Calculated properties

Cr at the coincidence interface of Ir(111) with Ti-terminated TiN(111), one solute atom per 1.02 nm², matched at 16:13 surface cells, rotated by 13.9°, TiN strained by 0.8% and 0.8%
functional: DFT (PBEsol)
remark: not checked against measurements; an idealized interface, with no sites tried inside the TiN
segregation energy at the most stable site, relative to a substitutional site in bulk Ir (negative = favorable segregation): 0.18 eV

P at the coincidence interface of Ir(111) with N-terminated wurtzite AlN(000-1), most stable interstitial site, one solute atom per 0.77 nm², matched at 4:3 surface cells, rotated by 30°, AlN strained by 1% and 1%
functional: r2SCAN meta-GGA
remark: not checked against measurements; an idealized interface, with no sites tried inside the AlN
segregation energy from substitutional solution in bulk iridium (negative when the solute is bound): -2.49 eV

Ge in the symmetric tilt Σ3(112)/[1-10] GB of fcc Ir, one segregated atom for every 0.72 nm² of boundary
functional: DFT (PBEsol)
remark: the same calculation in r2SCAN missed its lab check
segregation energy at the most stable site, relative to a substitutional site in bulk Ir (negative = favorable segregation): -0.59 eV

Mo at the Ir(111)/β-Si3N4(0001) coincidence interface, solute substitution for Ir at a distance of 1.0 Å from the interface plane, one solute per 1.60 nm², 25:3 surface-cell coincidence, 30° rotation, strain on Si3N4 3.2% and 3.2%
functional: r2SCAN meta-GGA
remark: not checked against measurements; an idealized interface, with no sites tried inside the Si3N4
segregation energy from substitutional solution in bulk iridium (negative when the solute is bound): -0.26 eV

Ag at the coincidence interface of Ir(111) with Si-terminated 3C-SiC(111), substituting on the most compressed Ir site, one solute atom per 0.77 nm², matched at 4:3 surface cells, rotated by 30°, SiC strained by 1.9% and 1.9%
functional: r2SCAN meta-GGA
remark: not checked against measurements; an idealized interface, with no sites tried inside the SiC
segregation energy from substitutional solution in bulk iridium (negative when the solute is bound): 0.00 eV

titanium at the coherent interface between Ir(111) and Ru(0001), 1 solute per 0.77 nm², 1:1 surface unit cell match, twist angle 0°, Ru strain 0.5% and 0.5%
functional: r2SCAN meta-GGA
remark: not checked against measurements; an idealized interface, with no sites tried inside the Ru
segregation energy at the most stable site, relative to a substitutional site in bulk Ir (negative = favorable segregation): 0.16 eV